r²SCAN run on Sr₂Cr₂O₅ in Pmmm, spins ferromagnetic (remark: doubtful: the run may have ended in a false, metastable or unconverged electronic or spin state) finished: total magnetic moment per atom = 0.58 Bohr magnetons per atom
MGGAC run on MgNa₂SnS₄ in I-4, on the lattice of MgNa2SnSe4 finished: orientationally averaged effective hole mass (harmonic average) = 1.010 mₑ
HSE06 run on CaLiSeF in P4/nmm (remark: doubtful) finished: orientationally averaged effective hole mass (harmonic average) = 0.750 mₑ
r2SCAN+SOC run on fergusonite LuNbO4 in C2/c, +2% uniaxial strain along [010], other dimensions held finished: effective mass of electrons = 1.85 mₑ
LDA run on Cu8Ru in I4/mmm finished: density of electronic states g(E) within roughly 0.2 eV on either side of the Fermi level = 0.654 states/eV per atom
r²SCAN run on Y3Lu3Ta2O14 in C2, +3.6% shear strain between [010] and [001] finished: orientationally averaged effective hole mass (harmonic average) = 1.811 mₑ, strain energy Es = 5.337 meV/atom, stress in shear = 3.636 GPa
SevenNet-l3i5 (machine-learned potential) run on CdLaAu₂Zn₂ in P-3m1 finished: GH = 9.70 GPa, Young's modulus E in the Hill approximation = 27.90 GPa, Poisson's ratio (Hill) = 0.438, longitudinal sound speed in the polycrystalline material = 2.948 km/s, vt (polycrystal) = 0.979 km/s, Debye temperature from elastic constants = 119.8 K
LDA run on Na₂SeS in P6₃mc, +1.6% biaxial strain in the (10-10) plane finished: atomic volume = 22.2 Å^3/atom
LDA run on GeGa4STe6 in P-3m1, on the lattice of GeIn4STe6 finished: density of electronic states g(E) within roughly 0.4 eV on either side of the Fermi level = 0.495 states/eV per atom
MACE-MPA-0 (machine-learned potential) run on HgZn3S2Se2 in R3m, -1% biaxial strain in the (0001) plane finished: atomic volume = 23.1 Å^3/atom
AM05 run on Cs₂LiCrF₆ in P-3m1 finished: total magnetic moment per atom = 0.30 Bohr magnetons per atom
r²SCAN run on CaAgZnSi₂ in I-4m2 finished: bulk modulus = 82 GPa
HSE06 run on CdZnTe₂ in Pmm2 finished: energy difference ΔE with respect to the I-42d ordered configuration = 6.787 meV/atom
MACE-MPA-0+D3(BJ) (machine-learned potential) run on Cu₂SrCaMg₂Si₂N₆ in C2 finished: ΔEf = -0.87 eV/atom
PBEsol run on ZrPt₆Cu in P4/mmm, at 16 GPa finished: density of electronic states g(E) within roughly 0.2 eV on either side of the Fermi level = 0.784 states/eV per atom
HISS+SOC run on La₂Cu₂AlGa₅ in Amm2 finished: density of electronic states g(E) within roughly 0.2 eV on either side of the Fermi level = 0.284 states/eV per atom
TASK run on Mn3FeB3C in Pm, +2.4% biaxial strain in the (001) plane finished: density of electronic states g(E) within roughly 0.2 eV on either side of the Fermi level = 0.325 states/eV per atom, spin polarization P close to the Fermi level = 17.55 %, max. atomic spin moment ms = 2.817 Bohr magnetons
PET-OMat-S (machine-learned potential) run on Ti₂FeCu₉ in P4/mmm finished: atomic volume = 12.8 Å^3/atom
HSE06 run on Ca₂Rh in I4/mmm (remark: without LO-TO splitting) finished: highest-frequency Γ mode without LO–TO splitting = 226 cm-1
rVV10 run on C₂H₁₂F₆N₂Si in C2/c finished: calculated E_gap = 6.66 eV
HSE06 run on Na₂Li₄UO₆ in P-3m1 (remark: doubtful) finished: effective mass of electrons = 2.15 mₑ
HSE06 run on HgMgSe₂ in Cmc2₁ finished: calculated smallest valence-to-conduction band gap at the same k-point = 1.566 eV
PBEsol run on NiAgAl₄ in P3m1 finished: reflectance R at λ = 589 nm = 72.98 %, refractive index at 589 nm = 2.543, extinction coefficient k at 589 nm = 5.009, refractive index at 193 nm = 0.614, extinction coefficient k at 193 nm = 2.041
r²SCAN run on Ta₂NbMo₃ in I4/mmm, -2.25% biaxial strain in the (001) plane finished: atomic volume = 16.2 Å^3/atom